DFT results

formula	symmetry	system	theory	result	observed
CsTaCl6	C2/m, No. 12	-	PET-OMat-S (machine-learned potential)	lowest ω_opt(Γ) (< 0 if imaginary) 22.52 cm-1	-
Co	P4132	-4.5% biaxial strain in the (110) plane	r²SCAN	net magnetization 1.8 Bohr magnetons per atom	unstrained Co (hcp, P63/mmc): saturation moment per atom 1.715 μB (0 K)